Calculated properties

At the r2SCAN level, KCuNiO3 in P4122 shows a ΔHf of -1.1 eV atom⁻¹. At the r2SCAN level, La6CoBi2 in P4/mnc shows a V/N of 32 Å3/atom. At the PBE+U level, Li3FeSiO5 in P1 shows a theoretical band-gap energy of 1.8 eV. At the HSE06 level, AcMgAgP2 in P3m1 shows a theoretical Eg (direct) of 1.99 eV. According to r2SCAN, Rh6Pt3B in P-31m has a density ρ of 14.74 g/cm3, an energy relative to competing phases of 46 meV per atom, a crystal binding energy relative to isolated atoms of 5.65 eV atom⁻¹ and a DOS at EF of 1.51 per eV per atom. At the r2SCAN level, CoGeTe in P21/c shows a bulk modulus B of 111 GPa. According to r2SCAN, Rb3Cu3Co2S6 in C2 has a density ρ of 4.19 g/cm3, an energy relative to competing phases of 8 meV per atom, a crystal binding energy relative to isolated atoms of 3.69 eV atom⁻¹ and a DOS at EF of 0.45 per eV per atom. According to r²SCAN+rVV10, Cu2Mn3Te4 in I-42m has a ΔHf of -0.3 eV atom⁻¹.